Calculated properties

Formula & Symmetry & Case & Functional & Result & experimental value \\
\hline
KI3 & P4/mmm & - & r²SCAN & density 3.47 g cm⁻³; E$_{compound}$ − E$_{competing}$ phases 40 meV atom⁻¹; cohesive energy 1.99 eV atom⁻¹ & - \\
Cs$_2$NiO$_2$ & Immm, no. 71 & NSP calculation & r²SCAN+rVV10 & density 6.37 g cm⁻³; cohesive energy 3.55 eV atom⁻¹ & - \\
YUB$_8$ & Cmmm, no. 65 & - & PBE & density 6.87 g cm⁻³; E$_{compound}$ − E$_{competing}$ phases 22 meV atom⁻¹; cohesive energy 6.58 eV atom⁻¹; total density of states (TDOS) at E$_F$ 0.53 per eV per atom & - \\
β-Li$_5$AlO$_4$ & - & - & PBEsol & density 2.26 g cm⁻³ & Li5AlO4 (phase not stated): density 2.22 g/cm³ \\
AgBiTe$_2$ & Pnma, no. 62 & - & PBEsol & density 7.46 g cm⁻³ & AgBiTe2 (room-temperature phase, hexagonal): density 8.3 g/cm³ (298 K, not thermodynamically stable, X-ray) \\
Sr2ZnO2I2 & I4/mmm & - & r²SCAN+rVV10 & density 5.37 g cm⁻³; E$_{compound}$ − E$_{competing}$ phases 18 meV atom⁻¹; cohesive energy 4.22 eV atom⁻¹ & - \\
Ac$_2$MnSiO$_6$ & Fm$\bar{3}$m, no. 225 & - & r²SCAN & density 8.69 g cm⁻³; E$_{compound}$ − E$_{competing}$ phases 73 meV atom⁻¹; cohesive energy 6.38 eV atom⁻¹ & - \\
GdRh2Zn & Fm-3m & - & PBE & density 10.40 g cm⁻³; E$_{compound}$ − E$_{competing}$ phases 44 meV atom⁻¹; cohesive energy 4.64 eV atom⁻¹; total density of states (TDOS) at E$_F$ 0.53 per eV per atom & - \\